Simulation summary

ZnSeO3 in Pnma, arsenic-on-selenium substitution | r²SCAN+rVV10, against HSE06's band edges | defect's acceptor level, above the valence-band top 2.15 eV | defect's deepest level, from the nearer band edge 2.15 eV